DFT results

When CdAg3 (P63/mmc) is calculated with DFT-HSE06, the calculated E_gap is 0.00 eV.